## MgSn7O8 (R3m)
PBE results
heat of formation: -1.13 eV atom⁻¹

## Ge1 O6 Si2 (C222), under an applied pressure of 3 GPa
PBEsol results
mean atomic volume: 14.3 Å³/atom